Hf5TiS6 (P-62m), +2% biaxial strain in the (0001) plane, other dimensions held
functional: DFT-r2SCAN
lowest optical phonon at the zone centre (negative if imaginary): 118.9 cm⁻¹